Relaxed structures from a DFT study of a free-standing 2.94 nm thick (0001) film of Ta2N (P-3m1); 18 atomic layers, both faces Ta-terminated and cut 1.26 Å above the next N layer

They can include metastable forms, forms that only their symmetry keeps from distorting, and reference structures, such as a clean host or a free molecule. Many lattices were held, and may come from another functional.

A film (6 N and 12 Ta atoms), relaxed in PBEsol:
18
Lattice="3.0754 0 0 1.5377 2.6633 0 0 0 42" pbc="T T F"
Ta 3.075 1.776 7.741
N 0 0 8.928
Ta 1.538 0.888 10.136
Ta 3.075 1.776 12.516
N 0 0 13.75
Ta 1.538 0.888 14.98
Ta 3.075 1.776 17.353
N 0 0 18.581
Ta 1.538 0.888 19.807
Ta 3.075 1.776 22.193
N 0 0 23.419
Ta 1.538 0.888 24.647
Ta 3.075 1.776 27.02
N 0 0 28.25
Ta 1.538 0.888 29.484
Ta 3.075 1.776 31.864
N 0 0 33.072
Ta 1.538 0.888 34.259

A film (6 N and 12 Ta atoms), relaxed in r2SCAN:
18
Lattice="3.0754 0 0 1.5377 2.6633 0 0 0 42" pbc="T T F"
Ta 3.075 1.776 7.529
N 0 0 8.764
Ta 1.538 0.888 9.996
Ta 3.075 1.776 12.365
N 0 0 13.641
Ta 1.538 0.888 14.914
Ta 3.075 1.776 17.29
N 0 0 18.546
Ta 1.538 0.888 19.806
Ta 3.075 1.776 22.194
N 0 0 23.454
Ta 1.538 0.888 24.71
Ta 3.075 1.776 27.086
N 0 0 28.359
Ta 1.538 0.888 29.635
Ta 3.075 1.776 32.004
N 0 0 33.236
Ta 1.538 0.888 34.471
